Crystal; Symmetry; Case; Method; Remark; Result
non-crystalline In–Ga–Zn oxide with [In]:[Ga]:[Zn] = 2:1:1; -; "O atom (bonded to 2 In and 1 Ga; 2.93 Å from the defect) at interstitial H (charge -1; as H on metal; nearest metals Ga at 1.7 Å, Ga at 1.7 Å, Ga at 2.8 Å, Ga at 3.1 Å and Zn at 3.3 Å)"; r²SCAN; "not checked against measurements; a learned potential made the glass; usually not the lowest form at this charge; without the cell's charged background, about 0.2 eV higher per unit of positive charge; with the core hole its sign may differ"; "initial-state O 1s core-level binding energy shift relative to the O average in the defect-free film -0.35 eV; initial-state O 1s core-level binding energy shift relative to the same atom in the defect-free structure -0.03 eV"
free-standing monolayer 1H-MoS2 with a 21.8°, S-S-bonded 5-7 tilt boundary and one adsorbed Ru atom; -; where it lands, in a periodic sheet of 120 atoms; r²SCAN+rVV10; "the cell has a second, opposite boundary; the spin state depends on the k-mesh"; "E_HOMO vs. vacuum level on the side with the atom -5.48 eV; LUMO energy relative to the vacuum level on the atom's side -5.42 eV"
reaction Al(CH3CH(CH2)CH3)3* → Al(CH3CH(CH2)CH3)2* + CH3CH(CH2)CH3* on Al/Ni-terminated NiAl(110) precovered with 12.2 Al per nm²; -; 1.64 nm² cell; RPBE//rev-vdW-DF2; the reactant is unbound in this method, so this means little; activation energy from the adsorbed reactant 0.04 eV
gas-phase reaction ZnCl(NHtBu) → ZnCl(NH2) + Me2C=CH2; -; -; ωB97M(2)//PBE0-D3(BJ); not checked against measurements; enthalpy of activation at 298 K (one step) 282.1 kJ/mol
amorphous SiO2 with 4.1 OH per nm²; -; "etch step (*O)2SiF2 + HF(g) + HF(g) → (*O)SiF3 + *OH + HF(g) (HF breaking the Si-O back bond, with a second HF as the proton's relay; once the site has reacted with 1 HF), at a site where one Si atom starts bonded to F at 1.57, F at 1.58, O at 1.59, O at 1.61 Å, 1.45 nm² cell"; HSE06-D3(BJ)//r²SCAN+rVV10; "not checked against measurements; one patch of a glass that a learned potential made; one site of one small amorphous model; the surface is metastable, as it has a lower form"; "total co-adsorption energy of the two molecules in the initial state, negative for binding -1.20 eV; E_rxn, isolated reactants to isolated products -0.58 eV; ΔE_rxn (separated reactants → adsorbed products, before desorption) -1.10 eV; energy change on desorption of the gaseous product 0.53 eV"
2H-MoS2; P63/mmc; carbon-carbon pair (C_S–C_S), 2H polytype, at the measured lattice, charge 0, atom: S with 3 Mo at 2.40 to 2.41 Å, 3.2 Å from the defect; PBEsol ΔSCF on r²SCAN geometries; such values missed their lab check, which had only other elements; S 2p core-level shift relative to the perfect crystal -0.21 eV
pair of neutral P and Hf atoms in vacuum; -; lowest electronic state found, the interaction energy over the bare nuclei's repulsion; scalar-relativistic r²SCAN; "not checked against measurements; lacks spin-orbit coupling, which matters here"; "screening function φ(1.5 Å) 0.00109; screening function φ(1.6 Å) 0.000593; screening function φ(1.8 Å) -9.6e-05; screening function φ(2 Å) -0.000441"
β-Si3N4; -; substitutional boron on the silicon site (B_Si), charge -1; r²SCAN; -; off-center displacement of B 0.02 Å
the aqueous reaction H2O2 + Si(OH)3(NHSiH3) → SiH3(NH2) + Si(OH)3(OOH); -; undissociated molecules at 1 mol/L in pure water, no explicit solvent; r²SCAN-D4/SMD//B3LYP-D4; checked against only a few measurements; Gibbs free energy change for the reaction at 25 °C -18.6 kJ/mol
CuAu-ordered GaAlAs2; P-4m2; titanium interstitial defect (Ti_i), an ordered alloy, with the pure elements as reservoirs; rev-vdW-DF2 with HSE06 band edges; "a lower state may be missing; not checked against measurements"; "formation energy with the Fermi level at midgap 1.65 eV; equilibrium charge state for a mid-gap Fermi level 1 e"
gas-phase dissociative electron attachment e⁻ + IrCp → Ir + Cp⁻; -; -; B2GP-PLYP-D3(BJ)//ωB97X-D3(BJ); "not checked against measurements; includes a large, rough spin-orbit shift"; thermochemical onset at 0 K 1.25 eV
bare Rh(111); -; "surface Rh atom (bonded to 9 Rh, and to F of the adsorbate; level with the adsorbate-free surface's top heavy atom; one of 6 alike) beside reacted F2 (split into 2 × F (on Rh)), coverage 1.01 per nm²"; r²SCAN on r²SCAN+rVV10 geometries; other products may be lower; "Rh Bader charge (ground state) 0.13 e; atoms-in-molecules (AIM) charge on Rh with the core vacancy present and its charge counted 0.00 e; range (max − min) of Rh 3d5/2 shifts over like atoms in the initial-state approximation 0.08 eV"
InGaZnO4 in the amorphous phase; -; "O atom (of a hydroxyl; neighbours Ga at 1.89 Å (which has 4 O), Ga at 1.89 Å (4 O); H at 1.005 Å; 1.0 Å from the defect) at interstitial H (charge +1; as a hydroxyl; nearest metals Ga at 2.4 Å, Zn at 2.6 Å, Ga at 2.6 Å, Ga at 3.1 Å and Zn at 3.1 Å)"; r²SCAN ΔSCF; "a learned potential made the glass; without the cell's charged background, about 0.2 eV higher per unit of positive charge"; O 1s binding energy relative to the average for oxygen in the defect-free film 2.35 eV
CaNiGeH; P4/nmm; r2SCAN structure; PBEsol + Boltzmann transport with a constant mean free path; "the same calculation in r2SCAN missed its lab check; so anisotropic that a polycrystal's value can lie far from the mean"; "apparent carrier concentration from the magnitude of the mean Hall coefficient at 295 K 2.27 ×10²² cm⁻³; Hall mobility at 295 K normalized to a 1 nm mean free path 1.81 cm2/V·s"
Si(100)-(2×1):H with one H per dimer atom; -; reaction Mo(CO)6 → Mo(CO)5* + CO, 1.18 nm² cell; ωB97M-V//r²SCAN+rVV10; not checked against measurements; "reaction energy with the products still adsorbed, referenced to the separated reactants 0.03 eV; ΔE, separated reactants → separated products 0.27 eV; gaseous product desorption energy 0.24 eV"
HfZrO4; Pc; Ge on Hf's site, polar orthorhombic phase, Hf and Zr in alternate (001) planes, charge +1, spin 1/2, about C1 symmetry, nucleus: Ge with 6 O at 1.89 to 1.98 Å, part of the defect, 1.89 Å from the atom with the most spin; HSE; the isotropic part lacks core polarization; "⁷³Ge hyperfine principal value A1 (ordered by increasing magnitude) 15.3 MHz; principal HFCC A(⁷³Ge), intermediate in magnitude 15.9 MHz; principal ⁷³Ge HFCC of greatest magnitude 16.9 MHz"
Co(0001) with 1 ML of H in fcc hollow sites; -; reaction aniline → C6H6N* + H* (by C-H scission), 0.84 nm² cell; r²SCAN+rVV10; not checked against measurements; reaction energy with the products still adsorbed, referenced to the separated reactants 1.45 eV
the gas-phase dissociation SbF2Br⁺ → SbF2 + Br⁺; -; -; ωB97M-V//ωB97X-D3(BJ); not checked against measurements; D(0 K) 4.07 eV
non-crystalline In–Ga–Zn oxide with [In]:[Ga]:[Zn] = 2:1:3; -; "O atom (bonded to 1 Ga and 3 Zn; 2.93 Å from the defect) at interstitial H (charge -1; as a hydroxyl; nearest metals Zn at 2.5 Å, Zn at 2.6 Å, In at 2.7 Å, In at 2.9 Å and Zn at 2.9 Å)"; r²SCAN; "such values missed their lab check; a learned potential made the glass; it may ionize in a larger cell; metals trap two of the electrons, and in HSE06 such forms are almost never as stable as charge +1; the sign means little, as η is near 1"; "¹⁷O NMR quadrupolar coupling parameter C_Q 4.63 MHz; quadrupolar asymmetry parameter ηQ 0.96"
dissociative electron capture by gaseous InCl2Br to give InCl2⁻ and atomic bromine; -; -; ωB97M-V//ωB97X-D3(BJ); not checked against measurements; thermochemical onset at 0 K -0.18 eV
3C-SiC; -; substitutional iron on the silicon site (Fe_Si); HSE; this method missed its lab check; lowest stable charge state -1 e
(dimethylamino)trimethylsilane adsorbed on clean Ti(0001); -; coverage 0.84 per nm², intact; r²SCAN+rVV10; "the slab's magnetism is unchecked; the slab's magnetism is probably much exaggerated; at best metastable, as a reacted form is lower in r2SCAN+rVV10"; "slab deformation energy 0.28 eV; adsorbate preparation energy 0.26 eV; E_int between the deformed adsorbate and surface -1.50 eV; Ec^nl contribution to E_ads -0.53 eV"
SiH2I adsorbed on the Mo(321) surface; -; -; r²SCAN+rVV10//rev-vdW-DF2; "the same calculation in rev-vdW-DF2 missed its lab check; some starts fell apart, so it may be short-lived"; formation energy relative to SiH4(g), HI(g) and H2(g) -3.07 eV
amorphous In-Ga-Zn oxide (In:Ga:Zn = 1:3:2); -; "O atom (neighbours Ga at 1.92 Å (which has 4 O), Ga at 1.94 Å (4 O), Zn at 2.00 Å (4 O), In at 2.27 Å (5 O); 2.62 Å from the defect) at an O vacancy holding one H (charge +1; as H on metal; the missing O was bonded to 2 In, 1 Ga and 1 Zn; nearest metals Ga at 1.7 Å, In at 2.1 Å, In at 2.6 Å, Zn at 2.6 Å and Ga at 3.7 Å)"; r²SCAN; "such values missed their lab check; a learned potential made the glass"; "¹⁷O NMR quadrupolar coupling parameter C_Q -1.54 MHz; quadrupolar asymmetry parameter ηQ 0.57"